Calculated properties

Formula	Symmetry	Method	Result	expt.
NH<sub>4</sub>Br phase IV	-	r²SCAN+rVV10	band-gap shift per unit pressure 193 meV/GPa; calculated change in band gap per unit volumetric strain -4.67 eV; calculated volume deformation potential of the minimum direct band gap -4.26 eV; incompressibility K 24.2 GPa	NH4Br (solid, Pm-3m): bulk modulus = 16.7 GPa (single crystal, 280 K, from single-crystal elastic constants, cubic)
C<sub>22</sub>H<sub>34</sub>Co<sub>2</sub>N<sub>2</sub>O<sub>20</sub>	P-1, no. 2	r²SCAN+rVV10	band-gap shift per unit pressure -48.9 meV/GPa; calculated change in band gap per unit volumetric strain 1.05 eV; calculated volume deformation potential of the minimum direct band gap 1.04 eV; volume dependence of the magnetic moment, ∂ln m/∂ln V -0.03; incompressibility K 21.5 GPa	-
CoPbHBP<sub>2</sub>O<sub>9</sub>	P-1, no. 2	r²SCAN+U	band-gap shift per unit pressure -7.1 meV/GPa; calculated change in band gap per unit volumetric strain 0.49 eV; calculated volume deformation potential of the minimum direct band gap 0.49 eV; volume dependence of the magnetic moment, ∂ln m/∂ln V 0.01; incompressibility K 68.9 GPa	-
BaAg2SnSe2S2	C2	r²SCAN+rVV10	band-gap shift per unit pressure -60.1 meV/GPa; calculated change in band gap per unit volumetric strain 2.24 eV; incompressibility K 37.3 GPa	-
ZnCdMg<sub>6</sub>O<sub>8</sub>	P4/mmm, no. 123	r2SCAN meta-GGA	band-gap shift per unit pressure 21.4 meV/GPa; calculated change in band gap per unit volumetric strain -3.53 eV; incompressibility K 165 GPa	-
Ti<sub>4</sub>Y<sub>3</sub>CaO<sub>12</sub>	P1, no. 1	r²SCAN+U	band-gap shift per unit pressure -19.4 meV/GPa; calculated change in band gap per unit volumetric strain 3.50 eV; volume dependence of the magnetic moment, ∂ln m/∂ln V 0.43; incompressibility K 181 GPa	-
Zn<sub>2</sub>MnSiO<sub>6</sub>H<sub>2</sub>	P2<sub>1</sub>/c, no. 14	r²SCAN+U	band-gap shift per unit pressure -23.8 meV/GPa; calculated change in band gap per unit volumetric strain 1.92 eV; calculated volume deformation potential of the minimum direct band gap 1.87 eV; volume dependence of the magnetic moment, ∂ln m/∂ln V 0.04; incompressibility K 80.9 GPa	-
ordered In<sub>0.25</sub>Ga<sub>0.75</sub>Se	P6<sub>3</sub>mc, no. 186	r²SCAN+rVV10	band-gap shift per unit pressure -40.7 meV/GPa; calculated change in band gap per unit volumetric strain 1.07 eV; calculated volume deformation potential of the minimum direct band gap 1.07 eV; incompressibility K 26.4 GPa	-